Computed values

compound & space group & system & functional & result \\
\hline
hexagonal AlAgY & P-6m2 & (11-20) surface plane, 4.6 Å thick film & r2SCAN & average nearest-neighbor distance 2.778 Å; closest atom–atom distance 2.668 Å \\
monoclinic thallium(I) metaphosphate & P2$_1$/c & (001) surface plane, 18.1 Å thick film & HSE06 & average nearest-neighbor distance 1.777 Å; z$_{max}$ − z$_{min}$ of the slab's atomic positions 16.32 Å; closest atom–atom distance 1.475 Å \\